r2SCAN+rVV10 run on Ge3Br5F (Cm) finished: E_form = -0.77 eV/atom
r2SCAN meta-GGA run on Ti3Pd2Pt (P4/mmm) finished: E_form = -0.69 eV/atom
r2SCAN+rVV10 run on C6H13N3O2S (P-1) finished: E_form = -0.29 eV/atom
r2SCAN+rVV10 run on vacancy-ordered double perovskite Cs2TiCl6 finished: E_form = -2.24 eV/atom; vs measured: formation enthalpy -1797 kJ/mol
r2SCAN+rVV10 run on RbAgS3 (C2/c) finished: E_form = -0.50 eV/atom
r2SCAN+rVV10 run on ZnInBrCl2 (P21/m) finished: E_form = -1.12 eV/atom
r2SCAN+rVV10 run on Ce4SbTe3 (I4/mmm) finished: E_form = -1.63 eV/atom
r2SCAN meta-GGA run on MgCoIr (Imma) finished: E_form = -0.19 eV/atom